## bare Cu(111) versus methylated amorphous SiO₂ (a model of SiOCH), with 2.8 Si-CH₃ and 1.4 OH per nm², initial uptake of triisobutylaluminium with no inhibitor, p_precursor = 10 Pa
transition-state theory on rev-vdW-DF2//r2SCAN+rVV10 (no better than guessing on published processes) results
remark: this method missed its lab check on sticking probabilities; first steps on ideal surfaces, not a film's selectivity; one patch of a glass that a learned potential made; the limits are for a further step that takes 1 s or no time; the slab may have a lower form; this approach missed its lab check on selectivity; uptake on Cu(111) may be too high
lower limit of log10 r_uptake(Cu(111)) − log10 r_uptake(SiOCH) at 350 °C: -1.1
upper estimate of log10 of the uptake rate on Cu(111) relative to SiOCH at 350 °C: 0.2